| compound | symmetry | theory | formation energy per atom [eV per atom] |
|---|---|---|---|
| hexagonal DyZrB₄ | P6/mmm, No. 191 | r2SCAN | -0.87 |
| monoclinic Sn₃WO₆ | P2₁/m, No. 11 | HSE06 | -1.55 |
| trigonal selenium monosulfide (SeS) | P3₂21, No. 154 | vdW-DF-cx | 0.05 |
| monoclinic Cs₂Rb₃SnP₃ | P2₁/c, No. 14 | r2SCAN+rVV10 | -0.49 |
| hexagonal Ti₃SiC₃ | P6₃mc, No. 186 | r2SCAN | -0.76 |
| tetragonal KBa₃Ti₄H₄O₈ | P4/mmm, No. 123 | SCAN | -2.40 |
| orthorhombic Ti₂VB₃ | Cmcm, No. 63 | r2SCAN | -0.88 |
| rhombohedral MnAl₄P₄Se | R3m, No. 160 | HSE06 | -0.77 |
| orthorhombic TaMo | Imma, No. 74 | r2SCAN | -0.20 |
| monoclinic NaGaSb₄ | Pc, No. 7 | r2SCAN+rVV10 | -0.12 |
| La2BiV3O12 | C2/c | r2SCAN | -2.88 |
| chalcopyrite In₀.₅Ga₀.₅Sb | - | r2SCAN+rVV10 | -0.20 |